r²SCAN run on BaRh4Al4 in P4/mmm finished: volume = 17.5 Å³/atom
r²SCAN run on LiNiSn in P63/mmc finished: shear modulus = 36 GPa, Young's modulus = 96 GPa
HSE06 run on Sc3AsS3 in I4132 finished: calculated band gap = 0.81 eV
r2SCAN+U+rVV10 run on CuTcO4 in P63mc finished: shear modulus = 13 GPa, Young's modulus = 36 GPa
r²SCAN run on Hf12Mo4N15 in P4/mmm, neutral N vacancy (V(N)) finished: change of the net moment by a vacancy = 1.47 μB
r2SCAN+rVV10 run on (101)-oriented Mg3ZnN2F2 surface in Imm2 finished: surface energy = 0.98 J/m2
r²SCAN run on LiPaO3 in Cmcm finished: shear modulus = 65 GPa, Young's modulus = 169 GPa
r²SCAN run on Ti3N2 in Immm finished: formation energy = -1.67 eV/atom
r²SCAN run on WMo2C2O2 in R-3m, (11-20) surface finished: surface energy = 3.20 J/m2
r²SCAN run on (11-20)-oriented BaPbScTaO6 surface in R3m finished: surface energy = 1.31 J/m2
r2SCAN+rVV10 run on Li4Ba2Cu11 in P-3m1 finished: formation energy = 0.02 eV/atom
r2SCAN+rVV10 run on ZnNiP2S6 in C2 finished: exfoliation energy = 17.6 meV/Å²
r2SCAN+U+rVV10 run on (010)-oriented Cu2O surface in Cccm finished: surface energy = 0.63 J/m2
HSEsol run on Mg15AlGe16CSb31 in P1 finished: formation energy = -0.07 eV/atom
r²SCAN run on SrThPt4 in F-43m finished: density = 15.46 g/cm³, energy above competing phases = 110 meV/atom, cohesive energy = 6.10 eV/atom, states at Fermi level = 0.22 per eV per atom
r2SCANh run on SrCu2SiSe4 in C2 finished: calculated least direct gap = 1.82 eV, density = 4.95 g/cm³
r²SCAN run on Hf2ZrC3 in P-3m1 finished: bulk modulus = 240 GPa
r2SCAN+rVV10 run on (100)-oriented LaPr2AlN4 surface in Ima2 finished: surface energy = 1.12 J/m2
r2SCAN+U run on Y4NiV3O16 in C222, element: O finished: energy of a vacancy of O in a face = -0.55 eV
r²SCAN run on Zn4PS2Br in I-4 finished: formation energy = -0.76 eV/atom
r²SCAN run on Sc2GaTe in I41/amd finished: volume = 22.6 Å³/atom
r²SCAN run on Hf3Zr6Pb2C6 in P-31m, interstitial He finished: change of the cell's net moment with one He atom added = 0.74 μB
r2SCAN+rVV10 run on CdS in P63/mmc finished: density = 5.91 g/cm³, energy above competing phases = 90 meV/atom, cohesive energy = 2.90 eV/atom [observed: CdS (P63mc): density 4.82 g/cm³ (300 K), cohesive energy 2.85 eV per atom (Born-Haber cycle)]
r²SCAN run on (0001)-oriented YAlSi2 surface in P-3m1 (remark: on (0001), next to Al and Si) finished: barrier to splitting gaseous H2 in r2SCAN = 0.99 eV, transition-state energy for splitting H2 in r2SCAN = 0.99 eV, energy of H2's fragments side by side in r2SCAN = 0.31 eV
r2SCANh run on TlAg14In6Ga7O28 in P-3 finished: density = 7.43 g/cm³
r2SCAN+rVV10 run on (21-30)-oriented Tl4AlBr3Cl4 surface in P63 finished: surface energy = 0.17 J/m2
r²SCAN run on La47Ni15ZnC in Cm finished: formation energy = -0.15 eV/atom
r²SCAN run on Nb3Sb in Pm-3n, H in an interstitial position (H(i)) (remark: in a cell of 8 atoms) finished: binding energy of one added H atom = 0.23 eV, volume that one added H atom takes up = 2.7 Å³
r²SCAN run on ScHf5N5 in C2/m, neutral N vacancy (V(N)) finished: change of the net moment by a vacancy = 0.00 μB
r²SCAN run on Pd2GeP in Pmc21 finished: density = 8.34 g/cm³, energy above competing phases = 148 meV/atom, cohesive energy = 4.20 eV/atom, states at Fermi level = 0.43 per eV per atom
r²SCAN run on Hf3Ir2ZnSb4 in I-42d finished: calculated least direct gap = 0.56 eV
HSE06 run on Ba2MgTe3 in Pnma finished: formation energy = -1.71 eV/atom